Q: What does r2SCAN meta-GGA give for the (100) surface of Ba8Ta7TcO16N8 (P4mm)?
A: The γ$_{surf}$ is 1.25 J/m2.

Task: estimate the r2SCAN+rVV10 result for a (001)-oriented Cd2 Hg2 Mg1 Te5 surface (I-4m2, #119) (remark: may be polar).
Answer: γ$_{surf}$ 1.06 J/m2

Q: What does r2SCAN+rVV10 give for a (011)-oriented Br4 Mg1 Na2 surface (Pbam, #55)?
A: The γ$_{surf}$ is 0.33 J/m2.

Q: What does r2SCAN meta-GGA give for the (101) surface of Cs3Ta(O2)4 (I-42m)?
A: The γ$_{surf}$ is 0.28 J/m2.

Q: What does r2SCAN meta-GGA give for the (01-12) surface of Cr2Mn3Ga (P-3m1)?
A: The γ$_{surf}$ is 1.49 J/m2.

Task: estimate the r2SCAN meta-GGA result for a (110)-oriented Ag16 B8 Bi1 In7 S32 surface (I-4, #82).
Answer: γ$_{surf}$ 0.31 J/m2

Q: What does r2SCAN meta-GGA give for a (001)-oriented Al4 In1 Rh5 surface (P4/mmm, #123)?
A: The γ$_{surf}$ is 1.46 J/m2.

Task: estimate the r2SCAN+rVV10 result for a (311)-oriented In1 P1 surface (remark: may be polar).
Answer: γ$_{surf}$ 1.03 J/m2
Experiment gives In1 P1 (F-43m) a surface energy of 0.86 J/m² ((110) face, fracture surface energy).

Task: estimate the r2SCAN+rVV10 result for a (101)-oriented kesterite Ag$_{2}$ZnSnTe$_{4}$ surface (another cut).
Answer: γ$_{surf}$ 0.44 J/m2

Q: What does r2SCAN+rVV10 give for a (10-1)-oriented O6 Sc5 surface (C2/m, #12)?
A: The γ$_{surf}$ is 1.32 J/m2.

Task: estimate the r2SCAN+rVV10 result for a (001)-oriented Ca1 Lu2 O4 surface (Pnma, #62).
Answer: γ$_{surf}$ 1.28 J/m2

Task: estimate the r2SCAN meta-GGA result for a (10-12)-oriented Al2 Si2 Sr1 surface (P-3m1, #164).
Answer: γ$_{surf}$ 0.84 J/m2

Q: What does r2SCAN meta-GGA give for the (112) surface of Ir2NbAl (I4/mmm)?
A: The γ$_{surf}$ is 2.02 J/m2.

Task: estimate the r2SCAN meta-GGA result for a (321)-oriented sodalite-type Ca$_{4}$Al$_{6}$O$_{13}$ surface (remark: may be polar).
Answer: γ$_{surf}$ 1.51 J/m2

Q: What does r2SCAN meta-GGA give for a (010)-oriented orthorhombic perovskite CaTaO$_{2}$N surface?
A: The γ$_{surf}$ is 1.15 J/m2.

Q: What does r2SCAN meta-GGA give for a (021)-oriented Nb1 Pt3 surface (Pmmn, #59)?
A: The γ$_{surf}$ is 2.13 J/m2.

Q: What does DFT-LDA give for the (041) surface of LaPd3Pt2 (Cmmm)?
A: The γ$_{surf}$ is 1.78 J/m2.

Task: estimate the r2SCAN meta-GGA result for a (10-14)-oriented O2 Ti3 surface (R-3c, #167).
Answer: γ$_{surf}$ 2.12 J/m2

Task: estimate the r2SCAN meta-GGA result for a (301)-oriented olivine-type CaYGaO$_{4}$ surface (Pnma, #62).
Answer: γ$_{surf}$ 1.16 J/m2

Task: estimate the r2SCAN+rVV10 result for a (116)-oriented Be1 Sb2 Sn1 surface (I-42d, #122).
Answer: γ$_{surf}$ 0.80 J/m2

Task: estimate the r2SCAN meta-GGA result for the (10-14) surface of Sc2BiSe (R-3m).
Answer: γ$_{surf}$ 0.45 J/m2

Q: What does r2SCAN meta-GGA give for a (111)-oriented Ga1 Ni3 surface (Pm-3m, #221)?
A: The γ$_{surf}$ is 1.82 J/m2.

Task: estimate the r2SCAN meta-GGA result for the (21-30) surface of SrPt3Cu2 (P6/mmm).
Answer: γ$_{surf}$ 1.60 J/m2

Q: What does r2SCAN+rVV10 give for a (31-42)-oriented Br1 Cl1 Pt1 surface (R-3m, #166)?
A: The γ$_{surf}$ is 0.16 J/m2.